DFT results

- CsAuBr2F (No. 139): r²SCAN+rVV10 DOS effective mass m$_{d}$* of the conduction band 1.1 m0, N$_{c}$ at room temperature 3e+19 per cm³, energy offset of the second conduction band from the first 2.94 eV, hole effective mass 0.099 m0, hole density-of-states effective mass 0.80 m0, N$_{V}$ (300 K) 1.8e+19 per cm³
- C4H3BrO4 (P-1): r²SCAN+rVV10 DOS effective mass m$_{d}$* of the conduction band 9.3 m0, N$_{c}$ at room temperature 7.2e+20 per cm³, energy offset of the second conduction band from the first 0.01 eV, hole effective mass 9.0 m0, hole density-of-states effective mass 10 m0, N$_{V}$ (300 K) 8.3e+20 per cm³
- V$_{2}$(PO$_{4}$)$_{3}$ (P2$_{1}$/c): r²SCAN+U DOS effective mass m$_{d}$* of the conduction band 9.0 m0, N$_{c}$ at room temperature 6.8e+20 per cm³, separation between the lowest conduction band and the next one of the same spin 0.00 eV, energy offset to the CBM of the other spin channel 0.10 eV, hole effective mass 4.6 m0, hole density-of-states effective mass 2.6 m0
- Mg$_{4}$Co$_{5}$Te$_{3}$O$_{18}$ (C2/c): r²SCAN+U DOS effective mass m$_{d}$* of the conduction band 0.41 m0, N$_{c}$ at room temperature 6.5e+18 per cm³, separation between the lowest conduction band and the next one of the same spin 0.84 eV, hole effective mass 13 m0, hole density-of-states effective mass 9.7 m0, N$_{V}$ (300 K) 7.6e+20 per cm³
- RbYZnCl$_{6}$ (P-31c): r²SCAN+rVV10 DOS effective mass m$_{d}$* of the conduction band 2.4 m0, N$_{c}$ at room temperature 9.4e+19 per cm³, energy offset of the second conduction band from the first 0.00 eV, hole effective mass 9.4 m0, hole density-of-states effective mass 13 m0, N$_{V}$ (300 K) 1.1e+21 per cm³
- K$_{2}$SrP$_{2}$O$_{7}$ (P2$_{1}$/c): DFT (r2SCAN) DOS effective mass m$_{d}$* of the conduction band 0.52 m0, N$_{c}$ at room temperature 9.3e+18 per cm³, energy offset of the second conduction band from the first 0.59 eV, hole effective mass 13 m0, hole density-of-states effective mass 10 m0, N$_{V}$ (300 K) 8.5e+20 per cm³
- RbAgBe$_{2}$F$_{6}$ (C2/c): DFT (r2SCAN) DOS effective mass m$_{d}$* of the conduction band 0.81 m0, N$_{c}$ at room temperature 1.8e+19 per cm³, energy offset of the second conduction band from the first 2.12 eV, hole effective mass 11 m0, hole density-of-states effective mass 12 m0, N$_{V}$ (300 K) 9.8e+20 per cm³
- AgNiRuF$_{6}$ (P-31c): r²SCAN+U DOS effective mass m$_{d}$* of the conduction band 10 m0, N$_{c}$ at room temperature 8.2e+20 per cm³, separation between the lowest conduction band and the next one of the same spin 0.00 eV, energy offset to the CBM of the other spin channel 1.38 eV, hole effective mass 11 m0, hole density-of-states effective mass 11 m0